Simulation summary

Task: estimate the r2SCAN on HSE06 geometries result for Na on the Ga site (NaGa) in zinc-blende GaAs in F-43m (charge -1, spin 1/2, about C3v symmetry, nucleus: Ga with 4 As at 2.44 to 2.46 Å, 2.44 Å from the atom with the most spin, mean of 3 alike).
Answer: Voronoi spin population of the atom -0.001 electrons